DFT results

Task: estimate the r²SCAN+rVV10 result for the reaction N-H* + SiMe3(NMe2) → N-SiMe3* + HNMe2 (SiMe3(NMe2) = (dimethylamino)trimethylsilane) on TiN(111), with a full layer of NH in the places of the next N (0.93 nm² cell) (remark: not checked against measurements).
Answer: final-state energy with products adsorbed, relative to reactants at infinite separation -0.83 eV, ΔE_rxn (separated reactants → separated products) -0.36 eV and desorption energy of the gaseous by-product 0.47 eV

Q: What does r2SCAN give for an In atom (with a share of the trapped electrons; neighbours O at 2.13, 2.16, 2.22 and 2.26 Å; nearest metal In at 2.80 Å; 2.09 Å from the defect) at an O vacancy holding one H (charge -1; as H on metal; the missing O was bonded to 2 In and 2 Ga; nearest metals Ga at 2.0 Å, In at 2.1 Å, In at 2.2 Å, Ga at 2.2 Å and In at 3.5 Å) in amorphous mixed oxide of indium, gallium and zinc in the atomic proportions 3:2:1 (remark: not checked against measurements; a learned potential made the glass; metals trap two of the electrons, and in HSE06 such forms are almost never as stable as charge +1; without the cell's charged background, about 0.2 eV higher per unit of positive charge; with the core hole its sign may differ)?
A: The initial-state indium 1s core-electron binding energy minus its mean value in the film without defects is 0.10 eV and the In 1s binding energy shift without final-state effects, relative to the same atom in the absence of the defect is 0.13 eV.